DFT results

CoIrMn$_{2}$ (space group C2/m, no. 12), (001) plane strained biaxially by +3% by GGA-PBEsol (remark: not the ground state) => longest center-to-vertex distance in the Mn coordination polyhedron 2.637 Å, perpendicular strain ε$_{⊥}$ along the (001) normal -2.146 %
Ni$_{6}$Pt$_{3}$Fe$_{2}$Mn (space group Pmm2, no. 25) by GGA-PBEsol => longest center-to-vertex distance in the Mn coordination polyhedron 2.605 Å
Ni$_{3}$PtFe$_{2}$Mn$_{2}$ (space group Amm2, no. 38), uniaxial [100] strain of -0.5% by GGA-PBEsol => longest center-to-vertex distance in the Mn coordination polyhedron 2.650 Å, mean transverse normal strain 0.076 %
MnFe2Ni9 (space group Cmmm), at 9 GPa by GGA-PBEsol => longest center-to-vertex distance in the Mn coordination polyhedron 2.461 Å, relative change in volume ΔV/V$_{0}$ -3.728 %
Cd2MnZnTe4 (space group Cm), +3% uniaxial strain along [100] by GGA-PBEsol => longest center-to-vertex distance in the Mn coordination polyhedron 2.726 Å, mean transverse normal strain -0.892 %
thortveitite-type manganese pyrophosphate, (100) plane strained biaxially by -0.5% by DFT-LDA => longest center-to-vertex distance in the Mn coordination polyhedron 2.248 Å, perpendicular strain ε$_{⊥}$ along the (100) normal 0.419 %
Fe$_{5}$Mn (space group P2/m, no. 10), (010) plane strained biaxially by -0.5% by GGA-PBEsol => longest center-to-vertex distance in the Mn coordination polyhedron 2.413 Å, perpendicular strain ε$_{⊥}$ along the (010) normal 0.351 %
Ni$_{3}$Pd$_{3}$FeMn (space group Amm2, no. 38), uniaxial [010] strain of +1.5% by GGA-PBE => longest center-to-vertex distance in the Mn coordination polyhedron 2.733 Å, mean transverse normal strain -0.520 %
Pd$_{2}$CoMn (space group Pmmm, no. 47) by GGA-PBE => longest center-to-vertex distance in the Mn coordination polyhedron 2.771 Å
Ni$_{2}$FeMn (space group Imm2, no. 44), (100) plane strained biaxially by -0.5% by GGA-PBEsol => longest center-to-vertex distance in the Mn coordination polyhedron 2.481 Å, perpendicular strain ε$_{⊥}$ along the (100) normal 0.469 %
MnBr2 (space group C2/m), at 3 GPa by rev-vdW-DF2 => longest center-to-vertex distance in the Mn coordination polyhedron 2.643 Å, relative change in volume ΔV/V$_{0}$ -9.574 %
AlMn$_{2}$Sb (space group P2$_{1}$, no. 4), (100) plane strained biaxially by +1.6% by GGA-PBE => longest center-to-vertex distance in the Mn coordination polyhedron 3.202 Å, perpendicular strain ε$_{⊥}$ along the (100) normal -1.195 %
Co$_{2}$Fe$_{2}$Mn (space group Fmmm, no. 69), (001) plane strained biaxially by -2% by GGA-PBE => longest center-to-vertex distance in the Mn coordination polyhedron 2.452 Å, perpendicular strain ε$_{⊥}$ along the (001) normal 1.393 %
Pb4MnS2Te3 (space group C2/m), +3% biaxial strain in the (001) plane by GGA-PBEsol => longest center-to-vertex distance in the Mn coordination polyhedron 3.163 Å, perpendicular strain ε$_{⊥}$ along the (001) normal -1.391 %
Mn$_{2}$CuAsSe$_{4}$ (space group Cm, no. 8), (001) plane strained biaxially by +1% by GGA-PBEsol => longest center-to-vertex distance in the Mn coordination polyhedron 2.523 Å, perpendicular strain ε$_{⊥}$ along the (001) normal -1.144 %
Bi$_{2}$MnSe$_{4}$ (space group C2/m, no. 12), (001) plane strained biaxially by -1.5% by GGA-PBEsol => longest center-to-vertex distance in the Mn coordination polyhedron 2.685 Å, perpendicular strain ε$_{⊥}$ along the (001) normal 1.653 %